First-principles data

CH₂N(ads) → HCN(ads) + H(ads) on the Rh(111) surface was studied in RPBE//rev-vdW-DF2, where its activation barrier from the adsorbed reactant equals 0.86 eV.

the dissociation step *Mo(CH2CHCH2)(CO)2 → *Mo(CO)2 + *CH2CHCH2 on the (110) facet of Mo was studied in RPBE//rev-vdW-DF2 (remark: the barrier may be too low, as DFT didn't follow the whole path), where its activation barrier from the adsorbed reactant equals 0.82 eV.

the reaction Ru(CH3NC(CH2)NCH3)(Me-amd)(CO)2* → Ru(Me-amd)(CO)2* + CH3NC(CH2)NCH3* on Ru(10-11) (Me-amd: N,N'-dimethylacetamidinate) was studied in RPBE//rev-vdW-DF2, where its activation barrier from the adsorbed reactant equals 0.52 eV.

the reaction CH2CH* → CH2C* + H* on Si-terminated CoSi2(111) was studied in optB88-vdW//rev-vdW-DF2 (remark: the same calculation in rev-vdW-DF2 missed its lab check), where its activation barrier from the adsorbed reactant equals 1.17 eV.

*Al(CH₂CHCH₂)I₂ → *Al(CH₂CHCH₂)I + *I on the Al/Rh-terminated RhAl(110) facet was studied in RPBE//rev-vdW-DF2, where its activation barrier from the adsorbed reactant equals 0.00 eV and its energy of the transition state relative to the gas-phase reactant equals -1.79 eV.

Within rev-vdW-DF2, AlF₂(ads) → AlF(ads) + F(ads) on the Ir(111) surface (remark: this method missed its lab check) is found to have an activation barrier from the adsorbed reactant of 1.25 eV.

Within r2SCAN+rVV10//rev-vdW-DF2, the dissociation of adsorbed Mo(NH₂)Cl₄ into adsorbed Mo(NH₂)Cl₃ and Cl on Mo/N-terminated β-Mo₂N(001) (remark: the same calculation in rev-vdW-DF2 missed its lab check; may include the slab's own magnetism) is found to have an activation barrier from the adsorbed reactant of 0.27 eV.

Within rev-vdW-DF2, surface decomposition of CH₂CHCHC* to CHCHCHC* + H* on the Si termination of TiSi₂(111) in the C54 phase (remark: this method missed its lab check; the surface itself rearranges) is found to have an activation barrier from the adsorbed reactant of 0.84 eV.